Compound	Symmetry	Functional	Result	experiment
Na2MnTe2	P3m1	r2SCAN meta-GGA	mass density 3.96 g/cm^3; atomization energy per atom 2.84 eV/atom	-
cubic CsCaCl3	-	r²SCAN+rVV10	mass density 3.00 g/cm^3; formation energy with respect to competing phases -19 meV/atom; atomization energy per atom 4.06 eV/atom	density 2.9 g/cm³
ordered Sr0.5Ca0.5TiN2	P4/nmm	r2SCAN meta-GGA	mass density 4.15 g/cm^3; atomization energy per atom 5.67 eV/atom	-
Cs2Na2SiSe4	Ibam	r²SCAN+rVV10	mass density 3.78 g/cm^3; formation energy with respect to competing phases -4 meV/atom; atomization energy per atom 3.39 eV/atom	-
NaMnF3	P1	r2SCAN meta-GGA	mass density 3.42 g/cm^3; formation energy with respect to competing phases 18 meV/atom; atomization energy per atom 4.31 eV/atom	NaMnF3 (Pnma): density 3.48 g/cm³
Cs2Rb7Br9	Amm2	r²SCAN+rVV10	mass density 3.17 g/cm^3; formation energy with respect to competing phases 74 meV/atom; atomization energy per atom 3.08 eV/atom	-
GdPtGe	P-6m2	r2SCAN meta-GGA	mass density 11.60 g/cm^3; formation energy with respect to competing phases 41 meV/atom; atomization energy per atom 5.67 eV/atom; D(E_F) 0.49 per eV per atom	-
Pd2CuIn	Pmmn	r2SCAN meta-GGA	mass density 10.65 g/cm^3; atomization energy per atom 4.05 eV/atom; D(E_F) 0.29 per eV per atom	-
LaSn	I41/amd	DFT (PBE)	mass density 6.60 g/cm^3; formation energy with respect to competing phases 21 meV/atom; atomization energy per atom 4.49 eV/atom; D(E_F) 1.06 per eV per atom	-
Cs2PoI6	Fm-3m	r²SCAN+rVV10	mass density 5.02 g/cm^3; formation energy with respect to competing phases -84 meV/atom; atomization energy per atom 2.43 eV/atom	-
ThSn2S4	I-42d	r²SCAN+rVV10	mass density 6.14 g/cm^3; formation energy with respect to competing phases 138 meV/atom; atomization energy per atom 4.81 eV/atom	-
NpTc2Al	Fm-3m	r2SCAN meta-GGA	mass density 11.64 g/cm^3; formation energy with respect to competing phases 49 meV/atom; atomization energy per atom 5.41 eV/atom; D(E_F) 1.06 per eV per atom	-